Computed values

Calculations on LiTaO3 in R3c (LiNbO3-type structure, in tension along [2-1-10], other stresses relaxed) with r²SCAN yield a stiffness of the softest long-wavelength acoustic wave (at 7.5% tensile strain) of 24.9 GPa.
With r²SCAN, we obtain for LiNbO$_{3}$ in R3c (LiNbO$_{3}$-type crystal, [10-10] compressive loading, cell otherwise free to relax) (remark: past the first instability in r2SCAN) a stiffness of the softest long-wavelength acoustic wave (at 18% compressive strain) of -13.9 GPa and a stiffness of the softest long-wavelength acoustic wave (at 20% compressive strain) of -40.5 GPa.
Calculations on InP in F-43m (under equibiaxial tensile strain in the (111) plane, relaxed along the normal) with r²SCAN yield a stiffness of the softest long-wavelength acoustic wave (at 16% biaxial strain) of 10.1 GPa.
With r²SCAN, we obtain for WC in P-6m2 (WC prototype, fully relaxed shear in the (10-10)[-12-10] slip system) a stiffness of the softest long-wavelength acoustic wave (at 24.5% shear strain) of 40.5 GPa.
With r²SCAN, we obtain for WSi2 in I4/mmm (C11b structure, under a constant hydrostatic pressure of 8 GPa, in tension along [001], other stresses relaxed, stress and strain counted from the hydrostatic state) (remark: past the first instability in r2SCAN) a stiffness of the softest long-wavelength acoustic wave (at 10% tensile strain) of 113.7 GPa and a stiffness of the softest long-wavelength acoustic wave (at 15% tensile strain) of 48.9 GPa.
With r²SCAN, we obtain for TaN in P-6m2 (WC-type structure, in shear on (11-22) along [11-2-3], other stresses relaxed) a stiffness of the softest long-wavelength acoustic wave (at 24.5% shear strain) of 10.8 GPa.
With r²SCAN, we obtain for TaC in Fm-3m (tensile axis ∥ [100], all other σ$_{ij}$ = 0) (remark: past the first instability in r2SCAN) a stiffness of the softest long-wavelength acoustic wave (at 7.5% tensile strain) of 133.4 GPa and a stiffness of the softest long-wavelength acoustic wave (at 12.5% tensile strain) of 47.4 GPa.
Calculations on GaAs in F-43m (fully relaxed (111)[-1-12] shear deformation) with r²SCAN yield a stiffness of the softest long-wavelength acoustic wave (at 28% shear strain) of 4.9 GPa.
Calculations on TiN in Fm-3m (compressed along the [100] axis, cell otherwise free to relax) with r²SCAN (remark: past the first instability in r2SCAN) yield a stiffness of the softest long-wavelength acoustic wave (at 14% compressive strain) of 44.7 GPa, a stiffness of the softest long-wavelength acoustic wave (at 16% compressive strain) of -2.2 GPa, a stiffness of the softest long-wavelength acoustic wave (at 18% compressive strain) of -54.2 GPa and a stiffness of the softest long-wavelength acoustic wave (at 28% compressive strain) of -342.3 GPa.
Calculations on GaN in P63mc (wurtzite structure, in shear on (0001) along [1-100], other stresses relaxed) with r²SCAN yield a stiffness of the softest long-wavelength acoustic wave (at 31.5% shear strain) of 17.3 GPa.
With r²SCAN, we obtain for Si in Fd-3m (under a constant hydrostatic pressure of 8 GPa, in shear on (111) along [11-2], other stresses relaxed, stress and strain counted from the hydrostatic state) a stiffness of the softest long-wavelength acoustic wave (at 24.5% shear strain) of 7.1 GPa.
With r²SCAN, we obtain for ZnO in P6$_{3}$mc (B4 structure, fully relaxed (pure) shear in the (10-11)[-12-10] system) a stiffness of the softest long-wavelength acoustic wave (at 24.5% shear strain) of 8.5 GPa.
With r²SCAN, we obtain for Mo in Im-3m (fully relaxed (112)[11-1] shear deformation) (remark: past the first instability in r2SCAN) a stiffness of the softest long-wavelength acoustic wave (at 28% shear strain) of 26.6 GPa and a stiffness of the softest long-wavelength acoustic wave (at 31.5% shear strain) of 6.9 GPa.
With r²SCAN, we obtain for MoSi$_{2}$ in I4/mmm (C11b, tension ∥ [100] plus a constant hydrostatic stress σ$_{h}$ = 2 GPa (tensile), other σ$_{ij}$ relaxed, σ and ε referenced to the state under σ$_{h}$ alone) (remark: past the first instability in r2SCAN) a stiffness of the softest long-wavelength acoustic wave (at 15% tensile strain) of 67.9 GPa.
Calculations on HfO2 in P21/c (baddeleyite structure, axes a < b < c, β = 100°, in biaxial tension in (001), equal strains in the plane, free along its normal) with r²SCAN yield a stiffness of the softest long-wavelength acoustic wave (at 5.5% biaxial strain) of 43.4 GPa.
With r²SCAN, we obtain for Al in Fm-3m (tensile axis ∥ [210], all other σ$_{ij}$ = 0) a stiffness of the softest long-wavelength acoustic wave (at 10% tensile strain) of 6.2 GPa.